HfMoCO (space group P3m1), lattice parameters set to HfMoCN values
functional: GGA-PBEsol
room-temperature resistivity: 60.1 μΩ·cm

Na2Se (space group Fm-3m), lattice parameters set to Na2S values
functional: GGA-PBE
direction-averaged hole mass mh (harmonic mean): 0.725 m₀

ScAlIn2 (space group P4/mmm)
functional: GGA-PBEsol
crystallographic density Dx: 6.183 g/cm3
average nearest-neighbor distance: 3.057 Å
mean nearest-neighbour (NN) distance of aluminum for a coordination number of 12: 3.059 Å
mean nearest-neighbour (NN) distance of indium for a coordination number of 12: 3.059 Å

WHfSi (space group I4mm)
functional: r2SCAN meta-GGA
in-plane ρ0 × λ (⊥ c): 20.40 10⁻¹⁶ Ω m²
ρ0λ along c: 22.47 10⁻¹⁶ Ω m²

rock-salt ScS (space group Fm-3m), uniaxial ε_[001] = +2.4%, ε⊥ = 0
functional: optB86b-vdW
in-plane ρ0 × λ (⊥ c): 8.420 10⁻¹⁶ Ω m²
ρ0λ along c: 8.832 10⁻¹⁶ Ω m²

rutile GeO2, under biaxial strain of +3% in the (001) plane
functional: MACE-MPA-0 (machine-learned potential)
strain energy: 15.19 meV/atom
direction-averaged in-plane stress σip (positive for tension): 7.623 GPa

T2-MgAl2C2, uniaxial ε_[11-20] = -3%, ε⊥ = 0
functional: LDA (VWN)
calculated band gap: 1.72 eV

hcp Mg (space group P6_3/mmc)
functional: r2SCAN meta-GGA
ρ0λ along c: 10.09 10⁻¹⁶ Ω m²